DFT results

Calculations on monoclinic ordered Sc0.5Al0.5N (C2/m) (shear strain of +3% between the [010] and [100] directions) with LDA yield an electron effective mass of 0.33 m0. With PBE, we obtain for tetragonal ordered Sc0.25Ga0.5Al0.25N (P-42m) an electron effective mass of 0.28 m0. Calculations on tetragonal hafnium germanate (P4/nbm) with r2SCAN yield an electron effective mass of 1.03 m0. With rev-vdW-DF2, we obtain for realgar (arsenic monosulfide) (shear strain of +1.8% between the [010] and [001] directions) an electron effective mass of 0.75 m0. Calculations on orthorhombic CsO3Cl (Pmn21) (+4.5% isotropic strain within the (100) plane) with LDA yield an electron effective mass of 1.36 m0. Calculations on orthorhombic Zn3O2S (Imm2) (external pressure of 12 GPa) with PBE yield an electron effective mass of 0.16 m0. With PBEsol, we obtain for In5AlP5As (P3m1) (+0.8% uniaxial strain along [1-100]) an electron effective mass of 0.05 m0. With GLLB-SC, we obtain for monoclinic ZrSi2O6 (C2) (uniaxial [100] strain of -2%) an electron effective mass of 0.62 m0. Calculations on Li2TaNbO6 (R3) (at 10 GPa) with PBE (remark: doubtful) yield an electron effective mass of 3.41 m0. With PBE+D3(BJ), we obtain for monoclinic Hg3S2Se (C2) an electron effective mass of 0.73 m0. With PBE, we obtain for cubic PbZrBa2O6 (Fm-3m) (-1% isotropic strain within the (001) plane) (remark: doubtful) an electron effective mass of 0.37 m0. Calculations on monoclinic Sn2CO6 (C2) with r2SCAN yield an electron effective mass of 0.42 m0. With r2SCAN+rVV10, we obtain for orthorhombic PbGeS2 (Pmc21) (uniaxial [100] strain of -1.5%) an electron effective mass of 0.33 m0. Calculations on rhombohedral AlGa2ScO6 (R3) with r2SCAN yield an electron effective mass of 0.37 m0. Calculations on orthorhombic ordered Ga0.5Al0.5P0.5As0.5 (Pmm2) (uniaxial [010] strain of -2.4%) with WC yield an electron effective mass of 0.32 m0. With PBEsol, we obtain for monoclinic ordered Mg0.25Zn0.75O (Cm) (under uniaxial strain of +1% in the [001] direction, other dimensions fixed) an electron effective mass of 0.20 m0. Calculations on LiZnP (F-43m) with PBE yield an electron effective mass of 0.32 m0. Calculations on tetragonal Y3Si6N11 (P4bm) (+3% isotropic strain within the (001) plane) with PBEsol yield an electron effective mass of 1.16 m0. With PBE, we obtain for PbGe3O8 (Cmmm) (on the lattice of PbSi3O8) an electron effective mass of 0.24 m0. With LDA, we obtain for triclinic ordered KLi4Ta0.5Nb0.5O5 (P1) (+1.6% isotropic strain within the (010) plane) (remark: doubtful) an electron effective mass of 5.01 m0. Experiment gives unstrained Si (phase not stated) an electron mass of 0.19 m_e (lowest value of the anisotropic mass). Calculations on hexagonal diamond Si (P63/mmc) (+4.5% biaxial strain in the (0001) plane, other dimensions held) with optB86b-vdW yield an electron effective mass of 0.15 m0. Calculations on rhombohedral AuScF4 (R-3m) with PW91 yield an electron effective mass of 0.70 m0. With r2SCAN, we obtain for SnSi5 (P3m1) (remark: doubtful: the gap is so narrow that the bands may be inverted) an electron effective mass of 0.29 m0. Calculations on B1 lithium chloride (+1% isotropic strain within the (001) plane) with r2SCAN yield an electron effective mass of 0.47 m0.